Relaxed structures from a DFT study of a free-standing 1.84 nm thick (10-10) film of Cu2Al3 (P-3m1); 16 atomic layers, both faces Al-terminated

They can include metastable forms, forms that only their symmetry keeps from distorting, and reference structures, such as a clean host or a free molecule. Many lattices were held, and may come from another functional.

A film (16 Al and 10 Cu atoms), relaxed in PBEsol:
26
Lattice="4.0963 0 0 0 4.9895 0 0 0 32.7" pbc="T T F"
Al 2.048 4.963 7.367
Al 0 1.766 8.495
Cu 0 4.259 8.613
Al 2.048 3.221 9.743
Cu 2.048 0.755 9.819
Al 0 4.987 10.99
Al 2.048 1.753 12.154
Cu 2.048 4.208 12.206
Cu 0 0.769 13.38
Al 0 3.222 13.378
Al 2.048 4.986 14.571
Al 0 1.751 15.745
Cu 0 4.197 15.762
Cu 2.048 0.793 16.938
Al 2.048 3.239 16.955
Al 0 0.004 18.129
Al 2.048 1.767 19.322
Cu 2.048 4.22 19.32
Cu 0 0.781 20.494
Al 0 3.236 20.546
Al 2.048 0.002 21.71
Cu 0 4.234 22.881
Al 0 1.769 22.957
Cu 2.048 0.731 24.087
Al 2.048 3.224 24.205
Al 0 0.026 25.333

A film (16 Al and 10 Cu atoms), relaxed in r2SCAN:
26
Lattice="4.0963 0 0 0 4.9895 0 0 0 32.7" pbc="T T F"
Al 2.048 4.964 7.379
Al 0 1.759 8.521
Cu 0 4.251 8.603
Al 2.048 3.235 9.731
Cu 2.048 0.774 9.823
Al 0 4.987 10.987
Al 2.048 1.749 12.152
Cu 2.048 4.199 12.201
Cu 0 0.787 13.377
Al 0 3.234 13.371
Al 2.048 4.989 14.565
Al 0 1.748 15.744
Cu 0 4.192 15.766
Cu 2.048 0.797 16.934
Al 2.048 3.242 16.956
Al 0 0.001 18.135
Al 2.048 1.755 19.329
Cu 2.048 4.203 19.323
Cu 0 0.791 20.499
Al 0 3.24 20.548
Al 2.048 0.003 21.713
Cu 0 4.215 22.877
Al 0 1.755 22.969
Cu 2.048 0.738 24.097
Al 2.048 3.231 24.179
Al 0 0.025 25.321
